compound & symmetry & method & mean distance between the palladium site and the 2 closest atoms [Å] \\
\hline
HfZrPdP & P21/m & DFT (PBE) & 2.497 \\